When Eu2SiN2O2 [P-3m1] is calculated with r2SCAN (remark: doubtful: the gap is so narrow that the bands may be crossed or inverted), the computed bandgap is 0.13 eV.